## Cu in Fm-3m, C-Cl pair (interstitial C and Cl on Cu's site), 108-site supercell, 3.93 Å apart, sharing 1 host neighbour, C beside 6 Cu
RPBE on rescaled r2SCAN geometries results
remark: not checked against measurements; may not be converged with the k-mesh
Eb (positive if bound): 0.006 eV

## amorphous Al2O3 with 7.2×10¹⁴ OH/cm², reaction O-H* + SiH4 → O-SiH3* + H2, 1.11 nm² supercell, gas pressure 10 Pa
transition-state theory on r2SCAN+rVV10 results
remark: this method missed its lab check on sticking probabilities; a higher saddle may lie on the way; an unconfirmed saddle; an upper limit; from a constrained structure, not a true saddle; one patch of a glass that a learned potential made; other bonds change too; the slab has a lower form
log10(k_rev/s⁻¹) at 250 °C: 0.8
log10 of the reactive sticking coefficient at 250 °C: -6.4

## hydrogen interstitial close to the amorphous HfO2/amorphous InGa3Zn2O8 interface, depth of 1.4 Å in amorphous InGa3Zn2O8 from interface 1, 1 O neighbor(s) in charge state +1, 1 In and 1 Zn neighbor(s) in charge state -1
HISS results
remark: one site in one model; one charge is only metastable; the same calculation in HSE06 missed its lab check
(+1/0) charge transition level above the VBM of amorphous InGa3Zn2O8: 6.54 eV

## otherwise H-terminated Ge(001)-(2×1), reaction SiCl4(g) → SiCl3* + Cl* (dissociative adsorption) at the two atoms of one dimer (bare Ge and bare Ge), surface cell area 2.56 nm²
RPBE//r2SCAN+rVV10 results
remark: r2SCAN+rVV10 missed its lab check on barriers
Ea from the adsorbed state: 0.57 eV
ΔE‡ measured from the infinitely separated reactants: 0.86 eV
barrier for the reverse reaction: 1.57 eV
overall barrier height, largest energy difference between any state and a later, higher one: 0.86 eV

## clean amorphous InGaZnO4, surface Zn atom (bonded to 4 O; 1.4 Å below the adsorbate-free surface's top heavy atom) beside reacted SiH2I2 (split into H2ISi (on O) and I (on Zn)), θ = 0.86 nm⁻²
HSE06 ΔSCF on r2SCAN+rVV10 geometries results
remark: its lab check passed, but had no case like this; one small patch, and a learned potential made the glass; its calibration, in a metal, may not carry over; other products may be lower
Zn 2p3/2 binding energy (referenced to the vacuum level of the adsorbate-free surface, calibrated to one measured line): 1027.46 eV

## the reaction SiCl2OC(CH3)(CHC(CH3)(O))* → SiClOC(CH3)(CHC(CH3)(O))* + Cl* on Si-terminated NiSi2(111)
r2SCAN+rVV10//rev-vdW-DF2 results
remark: the same calculation in rev-vdW-DF2 missed its lab check
intrinsic activation energy of the surface step, from the adsorbed reactant: 0.71 eV

## one Ca atom on free-standing monolayer 1H-MoS2 with two S vacancies, one in each face and as close as they can be
rev-vdW-DF2 on r2SCAN+rVV10 geometries results
remark: not checked against measurements
out-of-plane migration barrier through the layer from the landing site: 5.79 eV

## gas-phase ion-pair formation e⁻ + Fe(CO)4(OH2) → Fe(CO)3(OH2)⁻ (as loosely held pieces) + CO⁺ + e⁻
B2GP-PLYP-D3(BJ)//ωB97X-D3(BJ) results
remark: not checked against measurements; the double hybrid and the other functionals disagree; a ground state's spin is unsure; spin-contaminated; an electronic state is unsure
thermochemical onset at 0 K: 16.88 eV

## an extra Rh atom in amorphous Ru37Ta37N26, relaxed from the largest voids, mean over sites
RPBE on r2SCAN geometries results
remark: not checked against measurements; a learned potential made the glass
E_sol (ref. bulk Rh): 0.70 eV

## SiN:H (amorphous, H content 20 at.%, model Si44N62H26), reaction Si-N + HBr → Si-Br + H-N of one molecule with one Si-N bond, at one 1.79 Å bond picked for a low transition state, with the attacked Si bonded to 1 H and 3 N, and the leaving N to 1 H and 2 Si at angles of 119° and 126° to the bond, before the molecule comes
r2SCAN+rVV10 results
remark: the glass is a bond-switching model
Bader charge on the attacked Si atom: 3.00 e
q_Bader(leaving N): -1.95 e

## AlN(0001) face with θ_NH2 = 3/4 and θ_NH3 = 1/4 on the topmost Al sites, etch step *Al + *NH2 + HI(g) → *Al-I + NH3(g) (HI turning NH2 into NH3), 1.00 nm² supercell
rev-vdW-DF2//r2SCAN+rVV10 results
remark: not checked against measurements; a higher saddle may lie on the way; the polar slab has an unscreened field; the saddle covers only a later part of the step; the saddle covers only part of the step; the saddle may be that of another motion
energy barrier for the back reaction from the adsorbed product complex: 0.18 eV

## the reaction cyclo[CH(SiI3)CHCHCHCH]* → (Cp)* + SiI3* on Ni/Si-terminated NiSi(111)
RPBE//rev-vdW-DF2 results
remark: not checked against measurements
reaction energy with each species adsorbed separately: -0.74 eV

## the gas-phase reaction [B(NH2)3]2 → 2 B(NH2)3
PBE0-D3(BJ) results
remark: not checked against measurements; the dimer is a loose pair
ΔH_diss at 298 K: 16.9 kJ/mol
reaction entropy change at 298 K, 1 bar: 153 J/(mol K)

## La-doped polar orthorhombic HfO2 (Pca2₁) with La on 6.25% of cation sites and charge-compensating vacancies on 1.56% of O sites, biaxially strained (+1%) (111) film, one Hf30La2O63 special quasi-random supercell, monodomain state, direction 1 the long axis and direction 3 the polar axis, with P measured from fluorite
DFT-LDA results
remark: not checked against measurements
C11: 363 GPa
C22: 374 GPa
C33: 372 GPa
C23: 127 GPa
C13: 115 GPa
C12: 142 GPa

## gaseous Pt(CO)2, name: dicarbonylplatinum
binary-encounter-Bethe (BEB) theory on Hartree-Fock orbitals with an ωB97M-V threshold results
remark: not checked against measurements; Hartree-Fock's electronic state may differ from DFT's
total EI cross section (70 eV): 11.2 Å²
total EI cross section (100 eV): 11.3 Å²
total EI cross section (200 eV): 9.44 Å²
total EI cross section (500 eV): 5.83 Å²
total EI cross section (1000 eV): 3.61 Å²

## isolated V⁰–Kr⁰ atom pair, lowest electronic state found, positive when Kr carries the partial positive charge
scalar-relativistic r2SCAN results
dipole moment μ at an interatomic distance of 2 Å: 1.47 D
dipole moment μ at an interatomic distance of 2.2 Å: 1.89 D
dipole moment μ at an interatomic distance of 2.4 Å: 2.03 D
dipole moment μ at an interatomic distance of 2.6 Å: 1.93 D
dipole moment μ at an interatomic distance of 2.8 Å: 1.67 D
dipole moment μ at an interatomic distance of 3 Å: 1.35 D

## gas-phase reaction GaH2Me → GaH + CH4
ωB97M-V//PBE0-D3(BJ) in PySCF results
remark: not checked against measurements
HTS − H_reactants at 298 K, single step: 275.5 kJ/mol

## beta-Si3N4 in P63/m, O_N center, charge-state-specific ground-state geometry
DD-r2SCAN results
remark: a doubtful state; not checked against measurements
relaxation volume ΔV_rel of the -1 charge state, Fermi energy at the valence band edge: 1.7 Å3
relaxation volume ΔV_rel of the -1 charge state, Fermi energy at the conduction band edge: -0.5 Å3
strain derivative of the defect formation energy, dE_f/dε, for biaxial tension in the (001) plane, q = -1, EF at the VBM: -125 meV/%
dE_f/dε for uniaxial stress ∥ [100] (ε > 0 in tension, q = -1, EF = E_VBM, min. over orientations): -81 meV/%
strain coefficient of the formation energy (tension positive) for uniaxial loading along [100] with free lateral relaxation, most positive over orientations, charge -1, Fermi level at EV: 30 meV/%

## tetragonal MoSi2 in I4/mmm, vacancy-assisted Pt migration, substitutional on the Mo site, paired with a Mo vacancy, chemical potentials limited by the elemental phases or spontaneous vacancy formation, competing compounds neglected
r²SCAN results
remark: this method missed its lab check; may not be converged with the cell's size; an upper bound; diffusion in real samples may be far faster
Ea for diffusion, equilibrium cv, Mo-rich: 9.93 eV
Ea for diffusion, equilibrium cv, Si-rich: 8.52 eV

## monoclinic HfO2(001) slab supported on non-crystalline SiO2, O atom (bonded to 1 Si at 1.62 Å and 2 Hf at 2.12 to 2.23 Å; at the interface) in a stack
HSE06 ΔSCF results
remark: atoms' shifts narrowly missed their lab check; one small model of the interface
ΔBE of O 1s (reference: mean line inside monoclinic HfO2): 0.64 eV

## elementary step CH2NH2* + * → CHNH2* + H* on CoSi2(111) with Si termination
harmonic transition-state theory on RPBE//rev-vdW-DF2 results
200 °C forward rate constant, log10(k/s⁻¹): 10.7
300 °C forward rate constant, log10(k/s⁻¹): 11.4
400 °C forward rate constant, log10(k/s⁻¹): 11.8
common logarithm of the rate constant of the back reaction in s⁻¹ per site, at 300 °C and unit coverages: 11.4

## Cl substituting for Si at the coincidence interface of C54 TiSi2(001) with two sheets of graphene, substituting for Si 1.7 Å from the interface plane, one solute atom per 0.59 nm², matched at 1:4 surface cells, rotated by 0.1°, graphene strained by -2.8% and -3.4%, with a the shortest axis and c the longest
r2SCAN+rVV10 results
remark: not checked against measurements; an idealized interface, with no sites tried inside the graphene
segregation energy E_seg (zero: solute substituting in bulk TiSi2, negative: bound): -2.17 eV

## amorphous InGaO_x (In/Ga = 2/1), O atom (bonded to 2 In and 2 Ga; 3.59 Å from the defect) at an O vacancy (charge +2; the missing O was bonded to 3 In and 1 Ga; nearest metals In at 2.1 Å, Ga at 2.1 Å, In at 2.4 Å, In at 2.7 Å and Ga at 3.1 Å)
HSE06 on r2SCAN geometries results
remark: such values missed their lab check; a learned potential made the glass
¹⁷O quadrupolar coupling constant C_Q: -2.88 MHz

## aqueous cleavage of the Ge-Si bond of Ge(OSiH3)(SiH3)2-SiH3 (a cluster model of SiGe under its native oxide) by HF, explicit solvation by 3 extra waters, 1 molar etchant, direct channel, not via an adduct
r2SCAN-D4/SMD//B3LYP-D4 results
remark: this method missed its lab check; ωB97M-V's barriers for Ge and SiGe are far above those from measured etch rates
Gibbs free energy barrier at 25 °C (largest rise from the reactants or any preceding minimum): 150.5 kJ/mol
lg(k/s⁻¹) per bond from Eyring theory at 25 °C and c(etchant) = 1 mol/L: -13.6